crystal  space group  method  shear modulus [GPa]  Young's modulus [GPa]
TiMn₂Sr₆Ge₃O₁₈  P4mm  DFT (r2SCAN)  130  319
V2O5  P4/nmm  DFT (r2SCAN)  32  81
Y₃LaN₄  P4/nmm  DFT (r2SCAN)  90  219
SrP3  C2/m  DFT (r2SCAN)  25  66
BeNaN  P4/nmm  DFT (r2SCAN)  52  118
Mg₉Te₂Se₅S₂  Pmn2₁  r²SCAN+rVV10  17  45
RuNi₂Ta  P4/mmm  DFT-PBEsol  124  322
Pd₆La₂B  R-3m  DFT (r2SCAN)  30  84
Cd2Al6Te11  P21  r²SCAN+rVV10  17  43
TcSn₇AlAg₁₅Se₈S₁₆  P1  r²SCAN+rVV10  11  30
Fe₇MoAs₁₆  P2/m  DFT (r2SCAN)  96  225
strontium metavanadate  Pnma  DFT (r2SCAN)  45  116
Al₅Ru₄Ni  P4/m  DFT (r2SCAN)  115  292
Pd₂NiTc₃  P2₁/m  DFT (r2SCAN)  105  276
CoRb₂Te₃O₁₂  P-1  r²SCAN+U  28  73
beta1-ZnPd  -  r²SCAN+rVV10  64  171